Computed values

Compound; Symmetry; Case; Method; Remark; Tr(Δρ0)/(3c) (c → 0) [μΩ cm per at.%]
LuSi; Cmcm, orthorhombic; C–vacancy complex (C_i–Vac_Lu), in a hole beside the vacant site; RPBE + defect scattering theory; "not checked against measurements; probably only metastable against splitting into two defects"; 76.4
Cu2Al3; P-3m1, trigonal; O at a vacancy of Cu near Cu on Al's site, replacing one 2d Al atom; PBEsol + defect scattering theory; not checked against measurements; 28.8